Task: estimate the RPBE result for diffusion of the interstitial N along the (011) twin boundary in C54 TiSi2 (with a the shortest axis and c the longest) (remark: not checked against measurements).
Answer: E$_{segr}$ vs the same defect in bulk TiSi$_2$ (<0 = bound) -0.27 eV